Crystal & Space group & Case & Functional & Remark & Result \\
\hline
tetragonal Ag$_{2}$ZnSiTe$_{4}$ & I$\bar{4}$2m & - & r²SCAN+rVV10 and r²SCAN & - & highest electromechanical coupling k² in the thickness-shear mode 0.0 %; largest effective transverse piezoelectric coefficient of a clamped film 0.04 C/m2; energy harvesting figure of merit in the optimum orientation 0.02 GPa \\
hexagonal Zr$_{2}$N$_{2}$S & P6$_{3}$/mmc & - & DFT (r2SCAN) & - & mean LO phonon frequency ω$_{LO}$ 68 meV \\
monoclinic ScAl$_{3}$N$_{4}$ & Cm & hole carriers & HSE06 + spin-orbit coupling & - & Seebeck coefficient at 900 K and a carrier concentration of 1e+18 cm⁻³ 870 μV K⁻¹; Seebeck coefficient at 900 K and a carrier concentration of 1e+19 cm⁻³ 672 μV K⁻¹; Seebeck coefficient at 900 K and a carrier concentration of 1e+20 cm⁻³ 474 μV K⁻¹; Seebeck coefficient at 900 K and a carrier concentration of 1e+21 cm⁻³ 275 μV K⁻¹ \\
tetragonal HfNiAu & I4mm & - & PBEsol + spin-orbit coupling & - & energy below which phonons contribute half of the electrical resistivity at 77 K 14 meV \\
orthorhombic germanium monosulfide & Pnma & - & r²SCAN+rVV10 & - & average linear TEC at T = 1000 K 11.3 10⁻⁶/K; average linear TEC at T = 1300 K 11.3 10⁻⁶/K \\
CuPN2 & I-42d & - & DFT (r2SCAN) & - & high-frequency dielectric constant 6.07; phonon contribution to the static permittivity 4.23; refractive index 2.46; birefringence 0.029; reflectance in the transparent region below the gap 0.179; electronic contribution to the polarizability 5.74 Å³ per formula unit \\
MnPO4·H2O & C2/c & - & r²SCAN+U & without LO-TO splitting & top zone-centre optical mode 3319 cm^-1 \\
orthorhombic NbOF$_{3}$ (niobium oxytrifluoride) & P2$_{1}$2$_{1}$2$_{1}$ & - & DFT (r2SCAN) & - & piezoelectric stress coefficient e$_{33}$ maximized over crystal orientation 0.51 C/m2; piezoelectric coefficient d$_{33}$ maximized over crystal orientation 7.7 pC/N; highest piezoelectric d constant for shear deformation 15.2 pC/N; magnitude of the hydrostatic piezoelectric coefficient d$_{h}$ 0.0 pC/N; largest longitudinal piezoelectric voltage constant 77.4 mV m/N; largest squared electromechanical coupling coefficient for thickness vibration 3.5 % \\
claudetite II (arsenic trioxide) & P2$_{1}$/c & - & r²SCAN and r²SCAN+rVV10 & - & highest LO frequency of the IR-active modes 838 cm^-1 \\
orthorhombic BaYAuTe$_{2}$Se & Cmcm & - & HSE06 + spin-orbit coupling & - & Seebeck coefficient at zero doping and T = 600 K 177 μV K⁻¹; Seebeck coefficient at zero doping and T = 900 K 69 μV K⁻¹ \\
rhombohedral AgAsS$_{2}$ & R$\bar{3}$ & mobile electrons & HSE06 + spin-orbit coupling & - & Seebeck coefficient at room temperature and a carrier concentration of 1e+18 cm⁻³ -669 μV K⁻¹; Seebeck coefficient at room temperature and a carrier concentration of 1e+19 cm⁻³ -471 μV K⁻¹; Seebeck coefficient at room temperature and a carrier concentration of 1e+20 cm⁻³ -272 μV K⁻¹; Seebeck coefficient at room temperature and a carrier concentration of 1e+21 cm⁻³ -75 μV K⁻¹ \\
rhombohedral Li$_{8}$TaNb$_{7}$O$_{24}$ & R3 & - & DFT (r2SCAN) & - & root mean square atomic displacement (O, ∥ c, 298 K) 0.081 Å; rms thermal displacement of O atoms normal to the c axis at 298 K 0.080 Å \\